amorphous InGaZnO4 of low density (5.24 g/cm³), O atom (bonded to 1 In, 1 Ga and 2 Zn; 2.66 Å from the defect) at an O vacancy holding one H (charge +1; as H on metal; the missing O was bonded to 2 Ga and 1 Zn; nearest metals Ga at 1.7 Å, Zn at 1.8 Å, Ga at 2.8 Å, Zn at 3.4 Å and Ga at 3.7 Å)
functional: r2SCAN
remark: not checked against measurements; a learned potential made the glass; the structure isn't a minimum in HSE06; includes a lasting rearrangement of the glass; without the cell's charged background, about 0.2 eV higher per unit of positive charge; with the core hole its sign may differ
initial-state oxygen 1s core-electron binding energy minus its mean value in the film without defects: 0.10 eV
initial-state O 1s core-level shift (CLS) from the same atom's binding energy in the pristine structure: 0.12 eV